Simulation summary

formula; symmetry; case; functional; remark; result
copper (Cu); Fm-3m, cubic; cleavage through a sheet of In on Cu sites in the (111) plane, 9.04 In atoms/nm² (1 per 2 primitive in-plane cells), charge-neutral supercell, cleavage plane between atomic layers 2.06 Å apart, In in the crystal prior to cleavage; r2SCAN; -; "net Bader charge of indium 0.31 e; closest In-Cu contact 2.527 Å; sheet-normal dilatation 0.52 Å"
clean amorphous Al2O3 surface; -; "In atom (in C2H6In; bonded to 2 C, and to 2 O of the surface) of reacted InMe3 (split into C2H6In (on O) and CH3 (on Al)), θ = 0.90 nm⁻²"; r²SCAN on r²SCAN+rVV10 geometries; "one small patch, and a learned potential made the glass; other products may be lower"; "ground-state QTAIM charge of In 1.38 e; Bader charge on In in the core-hole state, including the charge of the hole 1.79 e; Bader electrons gained by the adsorbate upon core-hole creation (overestimates the charge transfer) 0.19"
β-Ga2O3; C2/m; In on Ga's site next to In on Ga's site, charge 0, on the Ga site with 6 O at 1.94 to 2.07 Å, atom: In with 6 O at 2.07 to 2.21 Å, part of the defect; r2SCAN; -; In Bader charge q (ground state) 1.97 e
AlN(0001), with three F for every four top Al atoms; -; "In atom (in C2H6In; bonded to 2 C, and to 2 F of the surface) of reacted InMe3 (split into C2H6In (on Al and F) and CH3 (on Al)), coverage 1.00 per nm²"; r²SCAN on r²SCAN+rVV10 geometries; "the slab has an unscreened polarization field; other products may be lower"; "ground-state QTAIM charge of In 1.45 e; Bader charge on In in the core-hole state, including the charge of the hole 1.87 e; Bader electrons gained by the adsorbate upon core-hole creation (overestimates the charge transfer) 0.18"
an extra In atom in amorphous ZrB2; -; relaxed from the largest voids, mean over sites; r2SCAN; a learned potential made the glass; "Bader effective charge of In at the easiest hop's saddle, positive for electron loss 0.03 e; volume enclosed by the zero-flux surfaces around In at the lowest-barrier hop's saddle point 19.2 Å^3; In magmom at the transition state of the easiest hop 0 Bohr magnetons; nearest-neighbour distance of In at the saddle point of the lowest-barrier hop 2.20 Å"
titanium diboride (TiB2); P6/mmm, hexagonal; In diffusion via vacancies, substituting for Ti, as a complex with a vacant Ti site; r2SCAN; -; "Bader charge of In in the lowest-energy configuration 1.22 e; m_In, lowest-energy state 0 Bohr magnetons; relaxation volume in the lowest-energy state 5.1 Å^3; shortest In-B distance in the lowest-energy state 2.37 Å; shortest In-Ti distance in the lowest-energy state 2.94 Å"
trinickel silicide (Ni3Si); Pm-3m, cubic; added In atom, having replaced one Ni by kick-out, that Ni pushed off its site; r2SCAN; -; "net Bader charge of indium 0.63 e; local magnetic moment on In 0.01 Bohr magnetons; relaxation volume 28.8 Å^3; closest In-Ni contact 2.54 Å; closest In-Si contact 2.71 Å"
indium phosphide (InP); -; defect pair of N incorporated on the P sublattice and a P vacancy defect (N_P–Vac_P), q = +1; r2SCAN; -; "In Bader charge (one atom, 1.6 Å from the defect center) 0.92 e; In Bader charge (one atom, 3.0 Å from the defect center) 0.95 e; In QTAIM charge (single atom, 3.1 Å from the defect centre, lower-valued of 2 site types there) 0.54 e; Bader charge of one In atom 3.1 Å from the defect center (higher value of the 2 types at that distance) 0.97 e; P Bader charge (one atom, 3.3 Å from the defect center) -0.81 e; In Bader charge (one atom, 3.5 Å from the defect center) 0.72 e"
germanium (Ge); -; defect pair of substitutional In and substitutional Sb (In_Ge–Sb_Ge), at the measured lattice, charge 0, atom: In with 3 Ge at 2.54 Å and 1 Sb at 2.74 Å, part of the defect; r2SCAN; -; In Bader charge q (ground state) 0.39 e
α-cristobalite SiO2(101) with 4.9 Q³ silanols/nm²; -; "In atom (in C6H18ClInSbSi2; bonded to Cl and Sb, and to 2 O of the surface) of the adsorbed product of the step O-InCl2* + Sb(SiMe3)3 → O-InCl(Sb(SiMe3)2)* + SiMe3Cl (earlier: InCl3 monomer binds at O-H and loses Cl as HCl), θ = 0.61 nm⁻²"; r²SCAN on r²SCAN+rVV10 geometries; the product may have lower forms; ground-state QTAIM charge of In 1.30 e
clean bixbyite In2O3(111) surface; -; "surface In atom (bonded to 5 O, and to Br of the adsorbate; 0.9 Å below the adsorbate-free surface's top heavy atom; one of 2 alike) beside reacted HBr (split into Br (on In) and H (on O)), θ = 0.56 nm⁻²"; r²SCAN on r²SCAN+rVV10 geometries; other products may be lower; "ground-state QTAIM charge of In 1.89 e; Bader charge on In in the core-hole state, including the charge of the hole 2.30 e; range of initial-state In 3d5/2 core-level shifts among like atoms (max − min) 0.08 eV"
added In atom in a-Ni50Ta50; -; initially placed in the largest voids and relaxed, averaged over sites; r2SCAN; a learned potential made the glass; "Bader effective charge of In at the easiest hop's saddle, positive for electron loss -0.14 e; volume enclosed by the zero-flux surfaces around In at the lowest-barrier hop's saddle point 17.7 Å^3; In magmom at the transition state of the easiest hop 0 Bohr magnetons; nearest-neighbour distance of In at the saddle point of the lowest-barrier hop 2.44 Å"
CoSi2; Fm-3m; In migration by the vacancy mechanism, on Si's site, paired with a vacancy of Si; r2SCAN; -; "q_Bader(In) at the transition state 0.45 e; transition-state indium magnetic moment 0 Bohr magnetons; transition-state relaxation volume 4.6 Å^3; d_min(In-Co) at the TS 2.42 Å; d_min(In-Si) at the TS 2.48 Å"
indium in place of an titanium atom in amorphous Ti42Si8N50; -; unweighted average over sites; r2SCAN; a learned potential made the glass; "In Bader charge 1.09 e; Bader region volume of the In atom 15.6 Å^3; In magnetic moment 0 Bohr magnetons; nearest-neighbour distance from In 2.14 Å"